crystal & space group & case & functional & result & experiment \\
\hline
trigonal titanium dioxide & #154 & (0001) biaxial strain, ε = -0.8% & LAK & calculated direct band gap 4.068 eV & unstrained TiO2 (anatase, I41/amd): smallest direct gap = 3.5 eV \\
monoclinic Cd$_2$SiMoO$_7$ & #8 & -3% uniaxial strain parallel to [010] & GW (G0W0 from PBE) & calculated electronic band gap 4.3 eV & - \\
rhombohedral TiSnC$_2$ & #166 & (0001) biaxial strain, ε = -1.2% & revPBE & atomic volume 12 Å³ per atom & - \\
SnSi2CGe2 & Imm2 & - & PW91 & electronic density of states near the Fermi level (within about 0.2 eV) 0.233 states/eV per atom & - \\